First-principles data

r²SCAN gives Sc on top of AlP(001) an interfacial energy σ of -1.68 J/m2.
r²SCAN predicts that largely disordered LaRu on amorphous Al2O3 with 4.5 O/nm² between them (remark: a learned potential made the glass; this method failed its lab check) has an effective work function (EWF) of 3.156 eV.
r²SCAN with HSE06 band edges gives a-SiO2 with a HfPt metal gate (remark: a learned potential made the glass; doubtful) a Schottky barrier Φp of 5.23 eV.
r²SCAN+rVV10 gives the monoclinic MoTe2(001)/tetragonal TiAl3(112) interface a work per unit area to separate the interface into two free surfaces of 0.89 J/m2, a minimum atom–atom distance between film and substrate of 2.75 angstrom and a Φ(MoTe2) − Φ(TiAl3) of 0.49 eV.
r²SCAN+rVV10 predicts that Os(0001) on top of TaN(001) (rock salt type) has a Young contact angle θY of 79 deg and an interfacial distance of 2.26 angstrom.
r²SCAN+rVV10 with HSE06 band edges predicts that a tetragonal PbTiO3(100)/cubic BN(100) stack has a valence band discontinuity ΔEv (positive if higher in PbTiO3) of -0.55 eV and a conduction band discontinuity ΔEc (positive if higher in PbTiO3) of -3.48 eV.
r²SCAN+rVV10 predicts that PtTeS on HfS2 has an Eb of 14.52 meV/Å^2, an interlayer distance of 3.264 angstrom and an interfacial dipole shift of 0.062 eV.
r²SCAN+rVV10 predicts that the cubic C(111)/cubic NiSi2(111) interface (remark: an idealized interface; this method failed its lab check) has a frozen-ion inverse interfacial capacitance of -2.2 m²/F and an interface contribution to EOT (frozen ions) of -0.8 angstrom.
r²SCAN with hybrid band edges gives the Ge/a-Zn0.9Hf0.1O1.1 interface (remark: a learned potential made the glass; this method failed its lab check) a conduction band offset (CBO, barrier for electrons) of 0.421 eV and a valence band offset (VBO, barrier for holes) of 2.34 eV.
r²SCAN+rVV10 predicts that the cubic TiIr3(110)/orthorhombic Sc2Se3(001) interface has a minimum atom–atom distance between film and substrate of 2.58 angstrom and an interface dipole (ID) of 0.22 eV.
r²SCAN+rVV10 gives Re(0001) on top of MnP-structured PtSi(111) a reversible work per unit area to separate the interface into two free surfaces of 3.81 J/m2, a work of adhesion (limited to the metal's work of cohesion) of 3.81 J/m2, a Young contact angle θY of 79 deg and an interfacial distance of 1.90 angstrom.
r²SCAN+rVV10 predicts that the cubic V3Sn(111)/hexagonal Dy(0001) interface has a work per unit area to separate the interface into two free surfaces of 3.16 J/m2, a minimum atom–atom distance between film and substrate of 2.91 angstrom and a Φ(V3Sn) − Φ(Dy) of 0.67 eV.
r²SCAN gives N substituting for Si at the NiSi(212)/Si(001) interface (1.69×10¹⁴ per cm²) (remark: another sort of site lies lower; an idealized interface; this method failed its lab check) an electron Schottky barrier height of 0.56 eV and a p-type SBH of 0.22 eV.
r²SCAN+rVV10 gives the cubic LiGa(111)/hexagonal Os(0001) interface a work per unit area to separate the interface into two free surfaces of 2.89 J/m2, a minimum atom–atom distance between film and substrate of 2.60 angstrom and a Φ(LiGa) − Φ(Os) of -2.56 eV.
r²SCAN+rVV10 gives Pm-3m ThRh3(100) on I4mm BaSrTi2O6(110) [perovskite (100)] (remark: this method failed a lab check: work of separation) a work per unit area to separate the interface into two free surfaces of 2.99 J/m2.
r²SCAN+rVV10 gives the hexagonal Tl(10-10)/TaN(10-10) [P-6m2] interface a work per unit area to separate the interface into two free surfaces of 1.00 J/m2, a minimum atom–atom distance between film and substrate of 2.50 angstrom and a Φ(Tl) − Φ(TaN) of -1.81 eV.